DFT results

RPBE run on lone Cu adatom on an Mg-doped Cu(111) surface (1/4 of top-layer sites substituted) (remark: the same calculation in r2SCAN+rVV10 missed its lab check on metal adatoms; the added element's arrangement is assumed) finished: adsorption energy relative to the free atom (negative = bound) = -2.569 eV